Computed values

RPBE ΔSCF on r2SCAN+rVV10 geometries gives a surface Mo atom (bonded to 2 H and 10 Mo; level with the adsorbate-free surface's top heavy atom) beside reacted SiH3 (split into SiH (on Mo) and 2 × H (on Mo)) on adsorbate-free Mo (110) facet (adsorbate coverage of 0.89 per nm²) (remark: its lab check passed, but had no case like this; other products may be lower) a Mo 3d5/2 BE (vs. EF, one-point calibration to experiment) of 227.81 eV and a Mo 3d5/2 chemical shift referenced to the substrate's own Mo 3d5/2 line of -0.09 eV. r²SCAN gives a defect pair of La replacing Hf and N replacing O (La_Hf–N_O) in ordered Hf0.5Zr0.5O2 (space group Pc, no. 7) (atomically ordered alloy, global-minimum geometry for each charge state q) (remark: not checked against measurements) a lowest eigenvalue of the elastic dipole tensor in charge state +2, with the Fermi level at the VBM (positive for lattice expansion) of 16.1 eV, an intermediate principal component of the defect elastic dipole in charge state +2, Fermi energy at the valence-band maximum, positive for a defect that expands the host of 22.9 eV and a highest principal component of the elastic dipole tensor, P_max (charge state +2, Fermi level at the valence band maximum, positive for expansion of the host) of 31.4 eV. optB88-vdW//rev-vdW-DF2 gives COH* → CO* + H* on the Si/Ti-terminated C54-TiSi2(131) surface (lattice parameters a < b < c) (remark: the same calculation in rev-vdW-DF2 missed its lab check) an activation energy (Ea) relative to the adsorbed reactant state of 0.68 eV. r²SCAN predicts that Os on Al's site in wurtzite AlN (space group P63mc) (net spin 1 μB at charge +2 and 0 μB at charge +1) (remark: such energies were too low in their lab check) has an Eem^vert (e⁻ capture, initial q = +2) of 3.31 eV, an E_abs for electron photoemission to the conduction band from q = +1 (vertical) of 4.56 eV, a vertical optical emission energy, defect to valence band, charge +1 before capture of 0.34 eV and an E_opt (vertical), hole photoionization to the valence band from charge +2 of 1.59 eV. r²SCAN gives an In atom (bonded to 5 O at 2.03 to 2.42 Å) in amorphous In2O3 (defect-free, quenched sample 6) (remark: such values missed their lab check, which had only other elements; a learned potential made the glass) a ¹¹⁵In nuclear quadrupole coupling constant (C_Q) of 135 MHz and a ηQ of 0.38. HSE gives a Ga vacancy near the interface of HfO2 on GaAs(110) (7.1 Å into the GaAs from interface 2, the lower (110) face of GaAs against HfO2, at a site bonded to 4 As) (remark: one site in one model; this method missed its lab check) a 75As isotropic hyperfine interaction at the main spin-bearing atom, charge state -1 of 180.6 MHz. HSE06 + one-dimensional multiphonon theory predicts that a defect pair of S replacing O and a H interstitial (S_O–H_i) in monoclinic gallium(III) oxide (O site, CN = 3 (Ga), d_avg = 1.91 Å, M = 1 μB (q = +2), 0 μB (q = +1)) (remark: one charge is never the lowest (negative U); the pair isn't bound at some charges; the host also self-traps holes; the repulsion is overstated; such values missed their lab check badly, and real capture can be far faster) has a direct non-radiative multiphonon capture cross-section for holes at 300 K, defect initially in charge state +1 of 7e-20 cm², a direct non-radiative multiphonon capture cross-section for holes at 150 K, defect initially in charge state +1 of 2.7e-21 cm², a direct non-radiative multiphonon capture cross-section for holes at 450 K, defect initially in charge state +1 of 3.1e-19 cm², a hole capture coefficient Cp at 300 K by direct multiphonon capture, initial charge state +1 of 4.3e-13 cm³/s and an activation energy of the hole capture cross section near 300 K for charge state +1 of 0.10 eV. HSE06 on r2SCAN geometries predicts that an O atom (bonded to 1 In and 2 Ga at 1.85 to 2.11 Å) in amorphous In-Ga oxide (In:Ga = 1:5) (defect-free, quenched sample 5) (remark: such values missed their lab check; a learned potential made the glass) has a C_Q(¹⁷O) of 5.03 MHz. r2SCAN with half a core hole predicts that an O atom (neighbours Zn at 1.93 Å (which has 5 O), Zn at 1.97 Å (4 O), Zn at 1.98 Å (4 O), Zn at 1.98 Å (4 O)) in amorphous ternary oxide containing indium and zinc in a mole ratio of 1 to 2 (sample 3, generated by quenching, no defect introduced, smeared by 1 eV, energy axis anchored to the peak position measured for ZnO) (remark: such values missed their lab check; a learned potential made the glass) has an oxygen K-edge XAS onset (0.25 Mb cross-section threshold) of 531.92 eV, an absorption-weighted mean photon energy ⟨E⟩ at the O K edge from 528 to 548 eV of 539.37 eV, a location of the 1st of 4 maxima in the O K-edge absorption cross-section of 537.0 eV, an E_peak (O K-edge XAS, 2nd of 4 peaks) of 542.2 eV, a position of the 3rd of 4 oxygen K-edge X-ray absorption peaks of 544.1 eV and a 4th peak energy in O K-XANES (of 4 peaks) of 546.2 eV. ωB97M-V/SMD//B3LYP-D4 gives the intermediate in the aqueous cleavage of the Si-C bond of Si(OH)3-CH3 (a cluster model of a low-k organosilicate) by HF (2 further explicit waters, etchant at 1 mol/L, associative path; at this point: adduct) a Si(central)–C(leaving) Wiberg index of 0.76, an IAO partial charge of the central Si of 1.83 e, a leaving-carbon IAO charge of -0.93 e and a Wiberg bond order (WBO) of the new silicon–fluorine bond of 0.45. RPBE gives diffusion of the pair of substitutional B and a vacancy on Si sites in bulk NiSi2 (remark: the same calculation in r2SCAN missed its lab check) a barrier to migration of 1.34 eV. LAK on r2SCAN geometries predicts that In2O3 (Ia-3) with Hf on 1.56% of the In sites (4.8×10²⁰ cm⁻³) (periodic array of neutral dopants, site beside 6 O, at the undoped r2SCAN lattice, site symmetry 2, no spin-orbit coupling) (remark: not checked against measurements; another form is close in energy, and other methods may prefer it) has a doping-induced valence band edge shift (aligned at the host cores) of -0.022 eV, a remaining spectral weight at the top of the valence band of 96 %, a projection of the VBM state onto Hf of 0.0 %, a conduction-band shift ΔEc relative to the undoped crystal, aligned at the host cores of 0.017 eV, an unfolded weight at the conduction band edge Ec of 99 % and a fraction of the conduction band edge state on hafnium of 0.4 %. binary-encounter-Bethe (BEB) theory on G0W0 levels//ωB97X-D3(BJ) gives gaseous RhF (name: rhodium monofluoride) (remark: not checked against measurements) a total ionisation cross section σ_ion for 10 eV electrons of 0.142 Å², a total ionisation cross section σ_ion for 12 eV electrons of 0.743 Å², a total ionisation cross section σ_ion for 15 eV electrons of 1.89 Å², a total ionisation cross section σ_ion for 20 eV electrons of 3.64 Å², a total ionisation cross section σ_ion for 30 eV electrons of 5.82 Å² and a total ionisation cross section σ_ion for 50 eV electrons of 7.63 Å². DFT-LDA predicts that Ca+Si co-substituted rocksalt Al0.67Sc0.33N (cation-site fractions: 2.08% Ca, 2.08% Si) (fully relaxed Al30Sc16SiCaN48 supercell, one special quasi-random structure) (remark: the same calculation in r2SCAN+rVV10 missed its lab check) has an energy relative to the wurtzite phase of 28.2 meV per formula unit. RPBE//r2SCAN+rVV10 predicts that the etch step *Y + *OH + HF(g) + HF(g) → *Y-F + HF(g) + H2O(g) (HF turning OH into H2O, with a second HF as the proton's relay) on hydroxylated bixbyite Y2O3(111), with 3.1 bridging OH per nm² (1.94 nm² cell) (remark: not checked against measurements; the product is barely a minimum) has a reaction energy to the adsorbed products, referenced to the separated reactants, excluding desorption of -1.66 eV and an energy change on desorption of both gaseous products of 0.96 eV. PBE0-D3(BJ) on r2SCAN+rVV10 geometries predicts that one Ne atom in amorphous Al2SiO5 (at one cell's lowest site, centred 2.59 Å from the nearest atom of the undisturbed glass, closest contact Ne to O 2.64 Å) (remark: not checked against measurements; a learned potential made the glass) has an energy of solution from the gas phase (negative if energetically favourable) of 0.07 eV. r2SCAN+rVV10 predicts that the reaction O-Si(SiCl3)Cl2* + H2 → O-SiH(SiCl3)Cl* + HCl (co-reactant's ligand exchange; following O-H* + Si2Cl6 → O-Si(SiCl3)Cl2* + HCl; the grafted Si is bonded to one O of the surface; SiCl3 = trichlorosilyl) on SiO2(101) (α-cristobalite, 4.9 single silanols/nm²) (cell area 1.63 nm²) (remark: this method missed its lab check on barriers) has a barrier height ΔE‡ referenced to the adsorbed reactant state of 1.97 eV, a barrier height measured from the separated reactants of 1.89 eV, an E(TS) − E(adsorbed products) of 1.16 eV and an overall barrier for reaction and desorption, taken as the largest uphill energy difference from any earlier to any later state of 1.97 eV. r2SCAN+rVV10//rev-vdW-DF2 predicts that atomic bromine adsorbed on the Al-terminated (110) surface of Al3Ti with 5.7 preadsorbed Al(CH3) per nm² (supercell area of 1.4 nm²) (remark: the same calculation in rev-vdW-DF2 missed its lab check on clean surfaces; an adsorbed state may be short-lived; the layer has a lower arrangement that the search missed; the search may have missed a lower arrangement of the layer) has an adsorbate binding energy (negative = attractive) of -3.21 eV and a change in E_ads with respect to the pristine surface (positive = less strongly bound) of 0.07 eV. r²SCAN predicts that cleavage through a sheet of Pd on Rh sites in the (111) plane of Rh (space group Fm-3m) (4.0 Pd per nm² or 1 per 4 primitive cells of the plane, neutral cell, cut between atomic planes 2.19 Å apart) (remark: not checked against measurements; r2SCAN probably overstates the clean faces' magnetism) has a change in work of separation per Pd solute atom vs. the undoped crystal, without surface relaxation of -0.46 eV, a maximum traction under rigid separation of 32.3 GPa and a peak traction change Δσ_max/σ_max,0 relative to the pure crystal of -6.6 %. r²SCAN gives an In atom (bonded to 6 O; 3.75 Å from the defect) at an O vacancy holding two H (charge 0; as two H on metals; the missing O was bonded to 2 In and 2 Zn; nearest metals Zn at 2.0 Å, In at 2.1 Å, Zn at 2.5 Å, In at 2.7 Å and In at 3.4 Å) in amorphous ternary oxide containing indium and zinc in a mole ratio of 1 to 1 (remark: such values missed their lab check, which had only other elements; a learned potential made the glass; the structure isn't a minimum in HSE06) a ¹¹⁵In nuclear quadrupole coupling constant (C_Q) of 147 MHz and a ηQ of 0.88. r2SCAN+rVV10 with HSE06 band edges gives a K interstitial (K_i) in ordered InAs0.25P0.75 (space group P-43m, no. 215) (chemically ordered alloy, growth conditions giving the lowest formation energy, Δμ(K) = -0.99 eV with respect to elemental K) (remark: a lower state may be missing; not checked against measurements) a formation energy in the +1 charge state with the Fermi level at the valence band maximum of 1.47 eV and a formation energy with the Fermi level at midgap of 2.05 eV. r2SCAN+rVV10 with HSE06 band edges predicts that Re replacing Cd (Re_Cd) in zinc-blende cadmium telluride (space group F-43m, no. 216) (remark: a further charge may be stable) has a highest stable defect charge state of 2 e and a minimum stable charge state of 0.00 e. r2SCAN+rVV10 with HSE06 band edges gives Rh replacing Sb (Rh_Sb) in BiSbTe3 (space group P2/m, no. 10) (atomically ordered alloy, growth limit most favourable to defect formation, rhodium and antimony chemical potentials of -1.4 and -0.27 eV, respectively, measured from the elements) (remark: an unsure finite-size correction; the defect may not keep this charge in a larger cell; not checked against measurements) a formation energy in the -1 charge state with the Fermi level at the valence band maximum of 1.82 eV and a formation energy in the -2 charge state with the Fermi level at the valence band maximum of 2.62 eV. HSE predicts that Ag replacing Si (Ag_Si) in beta-silicon carbide (total magnetic moment 3 μB for q = 0 and 2 μB for q = -1) (remark: the spin is unsure; such values missed their lab check) has an emission FWHM at 0 K for hole capture in charge state -1 of 0.32 eV.